| Formula | Functional | Remark | Result |
|---|---|---|---|
| one Na atom on free-standing monolayer 1H-WS2 with a vacancy of one W and all its six S neighbours | rev-vdW-DF2 on r²SCAN+rVV10 geometries | not checked against measurements; may not be converged; the empty opening is metastable; assumes that the spin changes freely; leaving the opening costs more | energy barrier for passing through the monolayer from the landing site 0.37 eV; through-sheet diffusion barrier from the deepest site 0.33 eV |
| one rhodium atom on an unsupported 1T-HfSe2 monolayer with two selenium vacancies, one on each side, at the closest possible distance | rev-vdW-DF2 on r²SCAN+rVV10 geometries | not checked against measurements; the empty opening is metastable; assumes that the spin changes freely; leaving the opening costs more | energy barrier for passing through the monolayer from the landing site 1.23 eV |
| one Sb atom on unsupported perfect graphene | RPBE on r²SCAN+rVV10 geometries | not checked against measurements; assumes that the spin changes freely | energy barrier for passing through the monolayer from the landing site 11.28 eV |
| Pt adatom on free-standing 1H-MoS2 monolayer with a θ = 21.8° 5-7 tilt GB featuring Mo-Mo bonds | r²SCAN+rVV10 | not checked against measurements; leaving the opening costs more | energy barrier for passing through the monolayer from the landing site 1.60 eV |
| single Na atom on freestanding 1T-PtS2 monolayer with one S vacancy in the top S layer | RPBE on r²SCAN+rVV10 geometries | not checked against measurements | E_b(top→bottom) through the sheet, referenced to the landing site 3.21 eV; permeation barrier through the sheet from the lower side, relative to the adsorption site where the atom lands 3.09 eV |
| Cd adatom on free-standing graphene with a divacancy having 4 edge C atoms substituted by O | HSE06+rVV10 on r²SCAN+rVV10 geometries | not checked against measurements | energy barrier for passing through the monolayer from the landing site 3.09 eV |
| one Cd atom on free-standing monolayer h-BN with a four-atom hole (one B and its three neighbours) | r²SCAN+rVV10 | not checked against measurements | energy barrier for passing through the monolayer from the landing site 2.37 eV |
| one Pd atom on free-standing pristine monolayer 1T-PtSe2 | HSE06+rVV10 on r²SCAN+rVV10 geometries | not checked against measurements; may not be converged | energy barrier for passing through the monolayer from the landing site 2.60 eV |
| one Bi atom on suspended single-layer 1H-WSe2 with a vacancy cluster of one W plus three nearest-neighbour Se atoms, cut from the top face | rev-vdW-DF2 on r²SCAN+rVV10 geometries | not checked against measurements; leaving the opening costs more | E_b(top→bottom) through the sheet, referenced to the landing site 1.33 eV; permeation barrier through the sheet from the lower side, relative to the adsorption site where the atom lands 1.29 eV |
| one Bi atom on free-standing monolayer 1T-PtSe2 with two Se vacancies, one in each face and as close as they can be | r²SCAN+rVV10 | not checked against measurements; leaving the opening costs more | energy barrier for passing through the monolayer from the landing site 1.83 eV |
| one Ni atom on free-standing monolayer 1H-MoS2 with one S vacancy in the upper face, at 4% biaxial tension | r²SCAN+rVV10 | not checked against measurements; assumes that the spin changes freely | E_b(top→bottom) through the sheet, referenced to the landing site 2.13 eV; permeation barrier through the sheet from the lower side, relative to the adsorption site where the atom lands 1.16 eV |
| single Cu atom on suspended pristine single-layer 1H-MoS2, 4% biaxial tension applied | rev-vdW-DF2 on r²SCAN+rVV10 geometries | not checked against measurements | energy barrier for passing through the monolayer from the landing site 2.67 eV |
| one Li atom on free-standing monolayer h-BN with a 21.8° tilt boundary of pentagons and heptagons, with N-N bonds | RPBE on r²SCAN+rVV10 geometries | not checked against measurements; from below, a trap on the path costs more to leave | E_b(top→bottom) through the sheet, referenced to the landing site 1.28 eV; permeation barrier through the sheet from the lower side, relative to the adsorption site where the atom lands 1.39 eV |
| Cr adatom on a free-standing 1H-WSe2 monolayer with two neighbouring V_Se2 column vacancies, top and bottom Se missing in each | r²SCAN+rVV10 | not checked against measurements; assumes that the spin changes freely; leaving the opening costs more | energy barrier for passing through the monolayer from the landing site 1.29 eV |
| one Au atom on free-standing monolayer h-BN with a single B vacancy | HSE06+rVV10 on r²SCAN+rVV10 geometries | not checked against measurements; assumes that the spin changes freely; leaving the opening costs more | energy barrier for passing through the monolayer from the landing site 0.83 eV |
| single Mn atom on free-standing graphene with a V_C monovacancy, 2% biaxial tensile strain | rev-vdW-DF2 on r²SCAN+rVV10 geometries | not checked against measurements | energy barrier for passing through the monolayer from the landing site 2.10 eV |
| one molybdenum atom on an unsupported 1T-HfS2 monolayer with two sulfur vacancies, one on each side, at the closest possible distance | r²SCAN+rVV10 | not checked against measurements; assumes that the spin changes freely | energy barrier for passing through the monolayer from the landing site 1.57 eV |
| single Ti atom on freestanding 1T-PtS2 monolayer with one S vacancy in the top S layer | RPBE on r²SCAN+rVV10 geometries | not checked against measurements; the top is a crossing of two electronic states; a trap on the path costs more to leave; from below, a trap on the path costs more to leave; assumes that the spin changes freely | E_b(top→bottom) through the sheet, referenced to the landing site 2.01 eV; permeation barrier through the sheet from the lower side, relative to the adsorption site where the atom lands 0.17 eV |
| one Rh atom on free-standing monolayer 1H-MoS2 with one S vacancy in the top face, under 6% biaxial tensile strain | r²SCAN+rVV10 | not checked against measurements; leaving the opening costs more | E_b(top→bottom) through the sheet, referenced to the landing site 1.32 eV; permeation barrier through the sheet from the lower side, relative to the adsorption site where the atom lands 1.32 eV |
| one aluminum atom on free-standing graphene with a six-atom hole (one ring) whose 6 rim atoms each carry one fluorine atom | RPBE on r²SCAN+rVV10 geometries | not checked against measurements; a trap on the path costs more to leave | energy barrier for passing through the monolayer from the landing site 0.56 eV |
| one Sb atom on free-standing monolayer 1T-HfS2 with one S vacancy in the upper face | RPBE on r²SCAN+rVV10 geometries | not checked against measurements; may not be converged | E_b(top→bottom) through the sheet, referenced to the landing site 4.15 eV; permeation barrier through the sheet from the lower side, relative to the adsorption site where the atom lands 2.03 eV |
| one Ga atom on free-standing monolayer 1H-WS2 with two S vacancies, one in each face and as close as they can be | r²SCAN+rVV10 | not checked against measurements | energy barrier for passing through the monolayer from the landing site 3.59 eV |
| one Cr atom on free-standing monolayer 1H-MoS2 with O in place of both S atoms of one column | rev-vdW-DF2 on r²SCAN+rVV10 geometries | not checked against measurements; the path crosses beside the opening; assumes that the spin changes freely | energy barrier for passing through the monolayer from the landing site 2.11 eV |
| one Au atom on a free-standing trigonal-prismatic (1H) MoTe2 monolayer missing one Te atom from its upper face | r²SCAN+rVV10 | not checked against measurements; from below, a trap on the path costs more to leave | E_b(top→bottom) through the sheet, referenced to the landing site 3.40 eV; permeation barrier through the sheet from the lower side, relative to the adsorption site where the atom lands 0.86 eV |